First-principles data

Crystal & Symmetry & Functional & Remark & Formation enthalpy [eV/atom] \\
\hline
yttrium orthoniobate (YNbO$_{4}$) & P2/c & DFT-PBEsol & - & -3.3 \\
Ni$_{4}$Pt$_{3}$CoFe & Cm & PET-OMat-S (machine-learned potential) & - & -0.1 \\
Sc$_{2}$PBi & R3m & MS0 & doubtful: it includes the strain energy of another functional's geometry & -1.1 \\
Sn$_{6}$Ir$_{4}$Zr & I$\bar{4}$2m & DFT-r2SCAN & - & -0.3 \\
RuRb$_{2}$Cl$_{4}$Br$_{2}$ & I4/mmm & DFT (LDA) & doubtful: it includes the strain energy of another functional's geometry & -1.5 \\
RuSrPF & P4/nmm & SG4 & doubtful: it includes the strain energy of another functional's geometry & -2.0 \\
Zn$_{5}$Hg$_{2}$Te$_{7}$ & Cm & DFT-HSE06 & - & -0.5 \\
BiMnCsCl$_{6}$ & P312 & DFT-r2SCAN & - & -1.6 \\